* Sc/H co-substituted polar orthorhombic ZrO2, Sc at 3.12% of the cation sublattice and H at 1.56% of the anion sublattice, no applied stress, random alloy modelled by one Zr31ScO63H SQS, single-domain, axis convention: 1 the longest axis, 3 parallel to P on the fluorite-referenced branch: DFT-LDA (remark: not checked against measurements) second-order elastic constant C44 85 GPa, second-order elastic constant C55 92 GPa, second-order elastic constant C66 127 GPa
* uncovered (110) face of tantalum, C atom (in C4F2; bonded to C, and to 4 Ta of the surface) of reacted hexafluorobutadiene (split into 4 × F (on Ta) and C4F2 (on Ta)), surface coverage 0.81 nm⁻²: r2SCAN ΔSCF on r2SCAN+rVV10 geometries (remark: not checked against measurements; other products may be lower) C 1s binding energy shift with respect to C bound to 2 F and another C in gaseous C4F6 (adsorbate-free surface's work function added) -8.20 eV, initial-state contribution to the C 1s core-level shift relative to C bonded to 2 F and C in gas-phase C4F6 (work function of the adsorbate-free surface added) -4.28 eV, screening contribution to the C 1s binding energy shift with respect to C bound to 2 F and C in gaseous C4F6 (adsorbate-free surface work function added) -3.92 eV